{"compound": "CrMoN2", "space_group": "P-3m1", "system": "+2.25% [1-100] uniaxial strain", "method": "BLYP", "N(E) within ~0.2 eV of E_F [states/eV per atom]": 0.756, "avg. Fermi velocity v_F [10⁵ m/s]": 3.881, "strain energy [meV atom⁻¹]": 6.663, "tension-positive uniaxial stress [GPa]": 9.033}
{"compound": "GeIr2Pt2Si3", "space_group": "Pm", "method": "revPBE", "N(E) within ~0.2 eV of E_F [states/eV per atom]": 0.149}
{"compound": "CuIrPt", "space_group": "F-43m", "method": "GGA-PBE", "N(E) within ~0.2 eV of E_F [states/eV per atom]": 1.941, "avg. Fermi velocity v_F [10⁵ m/s]": 2.285}
{"compound": "GePdTi", "space_group": "P4/nmm", "method": "WC", "N(E) within ~0.2 eV of E_F [states/eV per atom]": 0.792}
{"compound": "CPbSc3", "space_group": "Pm-3m", "method": "PW91", "N(E) within ~0.2 eV of E_F [states/eV per atom]": 0.523}
{"compound": "S2Se2TaW", "space_group": "P3m1", "system": "P = 1.5 GPa", "method": "LDA", "N(E) within ~0.2 eV of E_F [states/eV per atom]": 0.439}
{"compound": "rock-salt NZr", "space_group": "Fm-3m", "method": "GGA-PBE", "N(E) within ~0.2 eV of E_F [states/eV per atom]": 0.336, "avg. Fermi velocity v_F [10⁵ m/s]": 10.12}
{"compound": "N2NbZr", "space_group": "P-6m2", "system": "under biaxial strain of +0.5% in the (0001) plane", "method": "optB88-vdW", "N(E) within ~0.2 eV of E_F [states/eV per atom]": 0.407, "avg. Fermi velocity v_F [10⁵ m/s]": 4.053, "strain energy [meV atom⁻¹]": 1.087, "average in-plane normal stress (+ tensile, − compressive) [GPa]": 2.901}
{"compound": "BN2Sb", "space_group": "P3m1", "method": "r²SCAN", "N(E) within ~0.2 eV of E_F [states/eV per atom]": 0.221, "avg. Fermi velocity v_F [10⁵ m/s]": 4.625}
{"compound": "Zr3Se2Te4", "space_group": "P3m1", "method": "r²SCAN+rVV10", "N(E) within ~0.2 eV of E_F [states/eV per atom]": 0.220}
{"compound": "MoSe4Sn", "space_group": "P2/m", "method": "LDA", "N(E) within ~0.2 eV of E_F [states/eV per atom]": 0.582}
{"compound": "rock-salt NTi", "space_group": "Fm-3m", "system": "-0.5% [110] uniaxial strain", "method": "r²SCAN", "N(E) within ~0.2 eV of E_F [states/eV per atom]": 0.412, "avg. Fermi velocity v_F [10⁵ m/s]": 7.209, "strain energy [meV atom⁻¹]": 0.376, "tension-positive uniaxial stress [GPa]": -2.361}
{"compound": "InAlTe2", "space_group": "R-3m", "system": "+2.4% uniaxial strain along [11-20], other dimensions held", "method": "GGA-PBE", "N(E) within ~0.2 eV of E_F [states/eV per atom]": 0.174, "avg. Fermi velocity v_F [10⁵ m/s]": 6.786, "strain energy [meV atom⁻¹]": 3.152, "tension-positive uniaxial stress [GPa]": 1.435}
{"compound": "CoFe", "space_group": "Cm", "system": "+2.4% uniaxial deformation along [100], cell otherwise fixed", "method": "GGA-PBEsol", "N(E) within ~0.2 eV of E_F [states/eV per atom]": 0.800, "near-E_F spin polarization [%]": -62.61, "largest local spin magnetic moment μ_spin [μ_B]": 2.620, "strain energy [meV atom⁻¹]": 5.958, "tension-positive uniaxial stress [GPa]": 7.427, "lab value": "unstrained Fe0.5Co0.5 (alloy): ordered moment 2.9 μB (for Fe, neutron diffraction)"}
{"compound": "δ-NW", "method": "LDA", "N(E) within ~0.2 eV of E_F [states/eV per atom]": 0.490, "avg. Fermi velocity v_F [10⁵ m/s]": 7.324}
{"compound": "Au2CuSn", "space_group": "P-6m2", "method": "rev-vdW-DF2", "N(E) within ~0.2 eV of E_F [states/eV per atom]": 0.341, "avg. Fermi velocity v_F [10⁵ m/s]": 9.248}
{"compound": "CoNiO2", "space_group": "R-3m", "method": "GGA-PBEsol", "N(E) within ~0.2 eV of E_F [states/eV per atom]": 0.606, "avg. Fermi velocity v_F [10⁵ m/s]": 1.438, "near-E_F spin polarization [%]": -99.15, "largest local spin magnetic moment μ_spin [μ_B]": 2.304}
{"compound": "Al2Ga2N3P", "space_group": "Pmm2", "method": "MS2", "N(E) within ~0.2 eV of E_F [states/eV per atom]": 0.029}
{"compound": "AsNaPb", "space_group": "P4/nmm", "method": "GGA-PBEsol", "N(E) within ~0.2 eV of E_F [states/eV per atom]": 0.343}
{"compound": "AsTe", "space_group": "Fm-3m", "system": "under biaxial strain of +1% in the (111) plane", "method": "GGA-PBEsol", "remark": "doubtful", "N(E) within ~0.2 eV of E_F [states/eV per atom]": 0.538, "avg. Fermi velocity v_F [10⁵ m/s]": 14.71}
{"compound": "Re2TaTi", "space_group": "Pmmm", "system": "under biaxial strain of -1% in the (010) plane", "method": "GGA-PBE", "N(E) within ~0.2 eV of E_F [states/eV per atom]": 0.488, "avg. Fermi velocity v_F [10⁵ m/s]": 6.160}
{"compound": "HfS6Zr2", "space_group": "I4/mmm", "method": "GGA-PBE", "N(E) within ~0.2 eV of E_F [states/eV per atom]": 0.144}
{"compound": "CN3Nb2Ta2", "space_group": "P-6m2", "system": "under biaxial strain of +1.6% in the (0001) plane", "method": "SCAN", "remark": "doubtful", "N(E) within ~0.2 eV of E_F [states/eV per atom]": 0.373}
{"compound": "half-Heusler BiLuPt", "method": "LDA", "N(E) within ~0.2 eV of E_F [states/eV per atom]": 0.074}